formula, space group, method, result
hexagonal Mg3Y3RhAgAu, #174, PET-MAD-S 1.6 (machine-learned potential), Hill shear modulus 22.09 GPa; Young's modulus (Voigt–Reuss–Hill average) 59.54 GPa; C11 87.17 GPa; C12 43.57 GPa; C13 61.66 GPa; C33 81.72 GPa
rhombohedral Mg4PdAg2, #166, PET-OMat-S (machine-learned potential), Hill shear modulus 23.24 GPa; Young's modulus (Voigt–Reuss–Hill average) 61.34 GPa; C11 89.83 GPa; C12 47.60 GPa; C13 37.01 GPa; C33 88.10 GPa
tetragonal K2CdGeTe4, #121, MACE-MPA-0 (machine-learned potential), Hill shear modulus 6.30 GPa; Young's modulus (Voigt–Reuss–Hill average) 16.57 GPa; C11 20.24 GPa; C12 11.16 GPa; C13 6.72 GPa; C33 51.67 GPa
cubic palladium silicide (Pd2Si), #225, PET-OMat-S (machine-learned potential), Hill shear modulus 35.36 GPa; Young's modulus (Voigt–Reuss–Hill average) 98.68 GPa; C11 195.5 GPa; C12 137.7 GPa; C44 40.47 GPa; Hill-averaged Poisson ratio 0.395
Cu2Ti3O8, C2/m, SevenNet-l3i5 (machine-learned potential), Hill shear modulus 51.82 GPa; Young's modulus (Voigt–Reuss–Hill average) 134.9 GPa; Hill-averaged Poisson ratio 0.302; longitudinal wave speed c_L in a polycrystal 6.381 km s⁻¹; isotropic aggregate V_S 3.399 km s⁻¹; Debye characteristic temperature from elastic data 503.1 K
monoclinic Cr3Ge5Se2Te6, #8, PET-OMat-S (machine-learned potential), Hill shear modulus 19.00 GPa; Young's modulus (Voigt–Reuss–Hill average) 49.27 GPa; Hill-averaged Poisson ratio 0.296; longitudinal wave speed c_L in a polycrystal 3.318 km s⁻¹; isotropic aggregate V_S 1.784 km s⁻¹; Debye characteristic temperature from elastic data 202.6 K
orthorhombic RbNa2Bi, #59, MACE-MPA-0 (machine-learned potential), Hill shear modulus 7.42 GPa; Young's modulus (Voigt–Reuss–Hill average) 18.79 GPa; E − E(Fm-3m) -14.02 meV atom⁻¹; Hill-averaged Poisson ratio 0.266; longitudinal wave speed c_L in a polycrystal 2.514 km s⁻¹; isotropic aggregate V_S 1.419 km s⁻¹
Fe4RhPd2Ni, P4/mmm, MACE-MPA-0 (machine-learned potential), Hill shear modulus 70.11 GPa; Young's modulus (Voigt–Reuss–Hill average) 184.5 GPa; C11 275.3 GPa; C12 71.39 GPa; C13 145.6 GPa; C33 231.9 GPa